First-principles data

| Crystal | Symmetry | Case | Method | Remark | ω_max(Γ) [cm⁻¹] |
|---|---|---|---|---|---|
| Ag2CdSiSeTe3 | Cm, #8 | -1.2% (100) biaxial strain | HISS | without LO-TO splitting | 407 |
| B4N2PAs | R3m | +1.6% uniaxial strain along [11-20] | SevenNet-l3i5 (machine-learned potential) | without LO-TO splitting | 1087 |
| MnFe2 | Cmcm, #63 | +2.4% equibiaxial strain in (100), other strain components zero | PBEsol | without LO-TO splitting | 289 |
| YZnP | P-6m2, #187 | - | SevenNet-0 (machine-learned potential) | without LO-TO splitting | 311 |
| Ca2CuO2I | R-3m | - | r²SCAN | without LO-TO splitting | 645 |
| Fr2Ga2As2O | C2/m, #12 | - | PBEsol | without LO-TO splitting | 614 |
| Sr2Mn3As2O2 | I-4m2, #119 | - | MACE-MPA-0 (machine-learned potential) | without LO-TO splitting | 357 |
| Zn2AgB | R3m | - | PET-OMat-S (machine-learned potential) | without LO-TO splitting | 468 |
| FeNi2HgN | P4/mmm, #123 | - | r²SCAN | without LO-TO splitting | 637 |
| Sr2Mn2OS2F2 | I4/mmm, #139 | - | HSE06 | without LO-TO splitting | 493 |
| MgPbCdO2ICl | Cm, #8 | - | MACE-MPA-0 (machine-learned potential) | without LO-TO splitting | 512 |
| CoAu3 | P4/mmm, #123 | - | HSE06 | not the ground state; without LO-TO splitting | 201 |